RPBE//r²SCAN+rVV10 gives the reaction Sn(acac)3* + F* + Hacac(g) → Sn(acac)4* + HF(g) at a top Sn atom (originally bonded to 5 O and 1 F) on fluorinated rutile SnO2(110), with 9.3 F per nm² (1.29 nm² cell) (remark: not checked against measurements; a state may be metastable; crowded by its periodic images; sensitive to the slab's thickness) an energy change on ligand uptake of 0.06 eV.
non-spin-polarized r²SCAN+rVV10//rev-vdW-DF2 in VASP gives Al(CH3)2Cl2* decomposition to Al(CH3)2Cl* + Cl* on Al3Sc(111) (remark: the same calculation in rev-vdW-DF2 missed its lab check; these minima needn't be the lowest) a forward barrier height from the neighbouring reactant-side minimum to the transition state of 0.124 eV and an activation energy for the back reaction from the local minimum just after the saddle point of 0.424 eV.
PBEsol predicts that rutile TiO2 with 1 Ti replaced by Mg and 1 by W in a supercell of 8 formula units (most stable ordering identified (P1), optimized at zero stress, undistorted rutile axes labeled so that a ≤ b) (remark: the same calculation in PBEsol on the r2SCAN+rVV10 structure missed its lab check) has an electronic dielectric constant along a of 6.53, an electronic dielectric constant ε∞ along b of 6.55 and a cc component of the high-frequency dielectric tensor ε∞ of 7.17.
r²SCAN+rVV10 gives a vacuum-separated Hf0.5Zr0.5O2 (112) slab containing 8 cation planes and constructed from the tetragonal structure (space group P42/nmc) (indexed with a = 3.6 Å, b = 3.6 Å, c = 5.2 Å, alternating Hf/Zr layers, coverage of 3 HCl per 37 Å² surface cell on each side) (remark: not checked against measurements; it may have no barrier to the lower form; only metastable) a CN_eff (cation layer 1 from the surface, two-face average) of 7.2, a CN_eff (cation layer 2 from the surface, two-face average) of 6.2, a CN_eff (cation layer 3 from the surface, two-face average) of 7.4 and a CN_eff (cation layer 4 from the surface, two-face average) of 6.65.